Computed values

With r²SCAN, we obtain for nitrogen substituting for oxygen together with added fluorine near the amorphous SiO2/amorphous InGaZnO4 interface (6.5 Å into the amorphous InGaZnO4 from interface 1) (remark: one site in one model; its depth differs with its charge; not checked against measurements) a binding energy (positive if bound) relative to interstitial F 5.1 Å into the amorphous InGaZnO4, Fermi level at the CBM of amorphous InGaZnO4 of 0.36 eV.